Computed values

PET-MAD-S 1.6+D3(BJ) (machine-learned potential) run on PtS2, 2D sheet, two layers, turned 180°, S over a deeper S finished: bilayer E_bind per unit area = 0.471 J m-2